First-principles data

Crystal & Space group & Functional & Result \\
\hline
Ag$_2$SnTe$_2$S & Cc & the study of doping limits (r²SCAN, against HSE06's band edges) & p-type doping limit above the VBM -0.30 eV \\
Ag$_2$CdGeTe$_2$Se$_2$ & C2 & the study of doping limits (r²SCAN, against HSE06's band edges) & p-type doping limit above the VBM 0.31 eV; n-type Fermi-level pinning position below the conduction band edge 0.13 eV \\
Zn5TeSe4 & I-4 & the study of doping limits (r²SCAN, against HSE06's band edges) & p-type doping limit above the VBM -0.29 eV; n-type Fermi-level pinning position below the conduction band edge -0.05 eV; lower of the n-type and p-type doping limits -0.29 eV \\
Hg3SeS2 & Cc & the study of doping limits (r²SCAN+rVV10, against HSE06's band edges) & p-type doping limit above the VBM 0.06 eV \\
Zn4TeSe3 & I-42m & the study of doping limits (r²SCAN+rVV10, against HSE06's band edges) & p-type doping limit above the VBM -0.34 eV; n-type Fermi-level pinning position below the conduction band edge 0.017 eV \\
Hg2CdTe3 & Imm2 & the study of doping limits (r²SCAN+rVV10, against HSE06's band edges) & p-type doping limit above the VBM -0.31 eV; n-type Fermi-level pinning position below the conduction band edge -0.42 eV \\
Ag2HgSnTe2Se2 & C2 & the study of doping limits (r²SCAN+rVV10, against HSE06's band edges) & p-type doping limit above the VBM 0.20 eV; n-type Fermi-level pinning position below the conduction band edge -0.029 eV \\
monazite-type LaVO$_4$ & - & the study of doping limits (r²SCAN, against HSE06's band edges) & p-type doping limit above the VBM 1.79 eV; n-type Fermi-level pinning position below the conduction band edge 0.28 eV \\
Pb$_2$ZrTiO$_6$ & P4mm & the study of doping limits (r²SCAN, against HSE06's band edges) & p-type doping limit above the VBM 0.95 eV; n-type Fermi-level pinning position below the conduction band edge 0.91 eV \\
Sr$_5$Sn$_2$N$_6$ & C2/c & the study of doping limits (r²SCAN, against HSE06's band edges) & p-type doping limit above the VBM 1.68 eV \\
Mg3ZnS4 & Pmn21 & the study of doping limits (r²SCAN+rVV10, against HSE06's band edges) & p-type doping limit above the VBM 0.32 eV; n-type Fermi-level pinning position below the conduction band edge 0.30 eV; larger of the n-type and p-type doping limits 0.32 eV \\
CaLaAlO4 & I4mm & the study of doping limits (r²SCAN, against HSE06's band edges) & p-type doping limit above the VBM 1.25 eV; n-type Fermi-level pinning position below the conduction band edge 0.05 eV \\
Cu3TaTe4 & P-43m & the study of doping limits (r²SCAN+rVV10, against HSE06's band edges) & p-type doping limit above the VBM -0.29 eV; n-type Fermi-level pinning position below the conduction band edge 0.24 eV \\
SrAg2SiSe4 & I-42m & the study of doping limits (r²SCAN, against HSE06's band edges) & p-type doping limit above the VBM -1.01 eV; n-type Fermi-level pinning position below the conduction band edge 0.80 eV; larger of the n-type and p-type doping limits 0.80 eV \\
ordered Mg$_{0.75}$Cd$_{0.25}$S & P-43m & the study of doping limits (r²SCAN, against HSE06's band edges) & p-type doping limit above the VBM 0.42 eV; n-type Fermi-level pinning position below the conduction band edge -0.16 eV \\
ScInTe3 & R3m & the study of doping limits (r²SCAN+rVV10, against HSE06's band edges) & p-type doping limit above the VBM -0.26 eV; n-type Fermi-level pinning position below the conduction band edge 0.26 eV \\
Cu$_2$ZnGeTe$_2$S$_2$ & C2 & the study of doping limits (r²SCAN, against HSE06's band edges) & p-type doping limit above the VBM -0.16 eV; n-type Fermi-level pinning position below the conduction band edge 0.59 eV \\
ScInS$_3$ & Fddd & the study of doping limits (r²SCAN, against HSE06's band edges) & p-type doping limit above the VBM 0.93 eV; n-type Fermi-level pinning position below the conduction band edge 0.18 eV \\
NbBO4 & I41/amd & the study of doping limits (r²SCAN, against HSE06's band edges) & p-type doping limit above the VBM 0.99 eV; n-type Fermi-level pinning position below the conduction band edge -0.74 eV \\
ErMoO$_4$Br & P-1 & the study of doping limits (r²SCAN, against HSE06's band edges) & p-type doping limit above the VBM 0.35 eV \\
CaLa$_2$Se$_4$ & I-42d & the study of doping limits (r²SCAN+rVV10, against HSE06's band edges) & p-type doping limit above the VBM 1.28 eV; n-type Fermi-level pinning position below the conduction band edge -0.07 eV \\
AgHg$_2$InTe$_4$ & I-4 & the study of doping limits (r²SCAN+rVV10, against HSE06's band edges) & p-type doping limit above the VBM 0.19 eV; n-type Fermi-level pinning position below the conduction band edge -0.17 eV; lower of the n-type and p-type doping limits -0.17 eV \\
Ca3WO6 & P21/c & the study of doping limits (r²SCAN, against HSE06's band edges) & p-type doping limit above the VBM 1.60 eV; n-type Fermi-level pinning position below the conduction band edge 0.27 eV \\
Hg2BeTe3 & Cc & the study of doping limits (r²SCAN+rVV10, against HSE06's band edges) & p-type doping limit above the VBM -0.44 eV; n-type Fermi-level pinning position below the conduction band edge 0.32 eV \\